Cs2ZnCl5 (space group P4/mmm) by DFT (r2SCAN) → density 3.260 g/cm3, mean distance to the closest neighbouring atom 2.689 Å, lattice parameter a 7.044 Å, lattice parameter c 5.220 Å, average Cl nearest-neighbor distance 2.419 Å
Ga2LaSc2 (space group I4/mmm) by r²SCAN+rVV10+SOC → N(E) within ~0.4 eV of E_F 0.876 states/eV per atom
Br2Sr2Te (space group P-3m1) by rev-vdW-DF2 → calculated largest spacing between adjacent energy levels near the Fermi level 2.814 eV, calculated occupied-unoccupied gap 2.814 eV
Li5NbO5 (space group C2/c) by DFT (r2SCAN) → calculated largest spacing between adjacent energy levels near the Fermi level 4.455 eV, calculated occupied-unoccupied gap 4.455 eV
CdMg5S6, thin (010)-oriented layer, t_film ≈ 11 Å, surface ∥ parent {110}_cubic, outermost S → Se by DFT (PBEsol) → ionization potential 4.69 eV
In5Pt (space group I4/mcm) by DFT (r2SCAN) (remark: doubtful) → N(E) within ~0.4 eV of E_F 0.223 states/eV per atom
Sb6ScY5 (space group C2/m), substitutional Sn impurity at the Sb site (site 2 of 2), on 1 of 18 sublattice sites by hybrid DFT (HSE06) → N(E) within ~0.4 eV of E_F 0.140 states/eV per atom
Ba3Ga3Mn3Pd2Pt (space group Cm) by hybrid DFT (HSE06) → calculated E_g 0.00 eV
ordered Mo2.5W0.5Si (space group P-4m2) by DFT (PBEsol) → longitudinal sound speed in the polycrystalline material 6.671 km s⁻¹, shear sound speed (polycrystalline) 3.690 km s⁻¹, θ_D from the mean sound velocity 502.9 K
V3PtS7Te (space group R3m) by SevenNet-0 (machine-learned potential) → V/N 19.4 Å3/atom
InSb5Se4Te5 (space group Cm), 2D slab, number of layers: 2 by r²SCAN+D3(BJ) → cleaving energy 0.30 J/m2
CaN2Ta (10-10) (space group R-3m), 4.5 Å thick layer by HSE03+SOC → work function φ 2.99 eV